| Formula | Symmetry | System | Functional | Remark | Formation enthalpy [eV/atom] |
|---|---|---|---|---|---|
| Al$_2$Cu$_4$Zr$_3$ | C2/m | - | DFT-r2SCAN | - | -0.30 |
| HfSnPtS6 | Cm | - | DFT (LDA) | doubtful: it includes the strain energy of another functional's geometry | -0.88 |
| Br$_2$LuS$_2$Sc | Pmm2 | isolated sheet, 1 layer | rVV10 | - | -2.05 |
| CrRu$_2$ | Pnma | - | N12 | doubtful: it includes the strain energy of another functional's geometry | 0.07 |
| Al$_6$SeTe$_7$ | Pm | - | r2SCAN+D3(BJ) | doubtful: it includes the strain energy of another functional's geometry | -0.43 |
| AlPt$_5$ | Cmmm | - | PET-MAD-S 1.6 (machine-learned potential) | - | -0.49 |
| AlIn$_3$Zr$_8$ | Imm2 | - | DFT-r2SCAN | - | -0.36 |
| As$_3$GaIn$_4$Sb$_2$ | R3m | - | DFT (LDA) | doubtful: it includes the strain energy of another functional's geometry | -0.13 |
| IrRh2Ni5 | I4/mmm | - | MACE-MPA-0 (machine-learned potential) | - | 0.04 |
| RuZr$_4$ | I4/m | - | optB88-vdW | doubtful: it includes the strain energy of another functional's geometry | -0.29 |
| Cd$_2$Ga$_8$SSb$_8$Te | Pm | - | DFT-HSE06 | - | -0.32 |
| ClF$_4$Ge$_2$IK$_2$ | Pm | - | DFT-PBEsol | - | -2.00 |
| Co$_5$Ru$_4$ | I4/mmm | - | MACE-MPA-0 (machine-learned potential) | - | 0.17 |
| AuRu$_4$Sc$_5$ | P4/mmm | - | r2SCAN+SOC | doubtful: it includes the strain energy of another functional's geometry | -0.70 |
| AuPdScZn | F$\bar{4}$3m | - | DFT (LDA) | doubtful: it includes the strain energy of another functional's geometry | -0.69 |
| Al$_5$HfRh$_2$ | I4/mmm | - | DFT-r2SCAN | - | -0.78 |
| Al$_3$Rh | P6$_3$/mmc | - | MS0 | doubtful: it includes the strain energy of another functional's geometry | -0.70 |
| Al$_5$Fe$_3$ | P4/mmm | - | DFT-PBEsol | - | -0.37 |
| Br$_4$Cl$_2$Rb$_2$Tc | I4/mmm | - | DFT-PBEsol | - | -1.21 |
| AsMo$_2$P$_2$ | Cm | - | DFT (LDA) | doubtful: it includes the strain energy of another functional's geometry | -0.47 |
| NiScTi | P$\bar{6}$2m | - | DFT-HSE06 | doubtful: it includes the strain energy of another functional's geometry | -0.33 |
| Co$_2$Mn$_3$Te$_6$ | R$\bar{3}$ | - | DFT-HSE06 | doubtful | -0.46 |
| PtV$_{11}$ | Immm | - | PET-OMAD-S (machine-learned potential) | - | -0.17 |
| Ta3Mo3C5N | P2 | - | PET-OMAD-S (machine-learned potential) | - | -0.42 |